Simulation summary

Compound	Symmetry	Case	Functional	Remark	Result	measured
Ru2CuPtO8	Immm	-1% biaxial strain in the (100) plane	r²SCAN+SOC	-	mean atomic volume 10 A^3/atom	-
Al4C2SSe	I-4	-	PBEsol	-	CBM effective mass 0.31 m_e	-
Ag2ZnTiTe4	I-4	-	BEEF-vdW	-	mean atomic volume 32 A^3/atom	-
Zn2Al2Se5	P-3m1	-	SevenNet-l3i5+D3(BJ) (machine-learned potential)	-	C44 11.74 GPa; Poisson's ratio from the Hill-averaged bulk and shear moduli 0.299	-
Zr3Sn	Cmcm	on the lattice of Ti3Sn	r2SCAN	-	average distance from each atom to its closest neighbor 2.809 Å; average distance from the Zr site to its 12 nearest neighbors 2.939 Å	-
SrPbC4N4S4	C2	on the lattice of BaPbC4N4S4	DD-r²SCANH	-	calculated E_gap 5.0 eV	-
Ga5AlP4Sb2	Pmm2	-	LDA	-	mean atomic volume 22 A^3/atom	-
SrCaAl	P4/nmm	on the lattice of SrCaZn	HSEsol	-	near-Fermi-level density of states (DOS, window half-width ≈ 0.2 eV) 0.685 states/eV per atom	-
Ca2SnTe3	P-3m1	-	PBEsol	-	CBM effective mass 0.42 m_e	-
Li3H2F	Immm	-	HSE06	-	calculated E_g^dir 6.229 eV; hole effective mass (harmonic mean over directions) 0.839 m_e; G_Hill 44.90 GPa; isotropic Young's modulus in the Voigt–Reuss–Hill (VRH) scheme 102.0 GPa; Poisson's ratio from the Hill-averaged bulk and shear moduli 0.137; polycrystalline longitudinal elastic wave velocity v_l 8.617 km s⁻¹	-
HfTiMnPd	P4mm	-	MACE-MPA-0 (machine-learned potential)	-	mean atomic volume 16 A^3/atom	-
BeCdZn2S4	Amm2	-	HSE06	-	calculated E_g^dir 3.027 eV	-
BaNa2Mg	Fm-3m	-	vdW-DF3-opt2	-	formation enthalpy 0.0 eV/atom	-
Mg3Zn3S2Se2Te2	P1	-	LDA	doubtful: it includes the strain energy of another functional's geometry	alloy formation enthalpy from the Cm parent compounds Zn3SSeTe and Mg3SSeTe 32.95 meV/atom	-
B3 BeS	-	+0.75% biaxial strain in the (110) plane	DSH	-	calculated E_gap 4.6 eV	unstrained BeS (F-43m): band gap 5.5 eV
SrCa2O3	Immm	-	LDA	-	formation enthalpy -3.1 eV/atom	-